Formula	Symmetry	System	Method	Remark	Result
ordered RhIn0.25Al0.75	P4/mmm	under biaxial strain of -3% in the (001) plane	r²SCAN	-	near-Fermi-level density of states (DOS, window half-width ≈ 0.2 eV) 0.268 states/eV per atom; total energy per atom referenced to zero strain 12.73 meV atom⁻¹; average in-plane stress (tensile positive) -5.879 GPa
HfPd4In3	R-3m	-	WC	-	near-Fermi-level density of states (DOS, window half-width ≈ 0.2 eV) 0.480 states/eV per atom
BiTh	Pm-3m	-	GGA-PBEsol	-	near-Fermi-level density of states (DOS, window half-width ≈ 0.2 eV) 1.069 states/eV per atom; mean magnitude of the group velocity on the Fermi surface 3.813 10⁵ m/s; modulus of rigidity (Hill average) 31.27 GPa; E_Hill 83.23 GPa; elastic stiffness constant C11 112.7 GPa; elastic stiffness constant C12 66.81 GPa
CoGa5U	P4/mmm	-	HSE	-	near-Fermi-level density of states (DOS, window half-width ≈ 0.2 eV) 0.297 states/eV per atom
B4BiPSb2	Pmm2	-	TM	-	near-Fermi-level density of states (DOS, window half-width ≈ 0.2 eV) 0.021 states/eV per atom
Fe2Ni3Pd3	Pmmm	under biaxial strain of -2% in the (001) plane	GGA-PBEsol	-	near-Fermi-level density of states (DOS, window half-width ≈ 0.2 eV) 0.819 states/eV per atom; near-EF spin polarization -61.31 %; largest single-site spin moment (m_max) 3.048 μ_B; E_MCA (positive: easy axis, negative: easy plane) 0.037 meV atom⁻¹; MAE per unit volume (positive for easy-axis anisotropy) 0.485 MJ/m³; atomic orbital magnetic moment (most magnetic element) 0.063 μ_B
CoHf5Os4	P4/mmm	-	LDA	-	near-Fermi-level density of states (DOS, window half-width ≈ 0.2 eV) 0.401 states/eV per atom
PdTa	P4/nmm	uniaxial strain ∥ [100]: +2%, transverse dimensions constant	WC	-	near-Fermi-level density of states (DOS, window half-width ≈ 0.2 eV) 0.576 states/eV per atom; mean magnitude of the group velocity on the Fermi surface 4.331 10⁵ m/s
AsB2In2Sb3	P3m1	-	LDA	-	near-Fermi-level density of states (DOS, window half-width ≈ 0.2 eV) 0.192 states/eV per atom
Ag2V	Immm	-	HSE	not the ground state; doubtful	near-Fermi-level density of states (DOS, window half-width ≈ 0.2 eV) 0.387 states/eV per atom; mean magnitude of the group velocity on the Fermi surface 4.353 10⁵ m/s
Ta2Cr3Fe	R-3m	-	r²SCAN	-	near-Fermi-level density of states (DOS, window half-width ≈ 0.2 eV) 0.724 states/eV per atom; near-EF spin polarization 28.82 %; largest single-site spin moment (m_max) 2.372 μ_B
Hf2NbSi4Ta	Pmmm	-	optB88-vdW	-	near-Fermi-level density of states (DOS, window half-width ≈ 0.2 eV) 0.475 states/eV per atom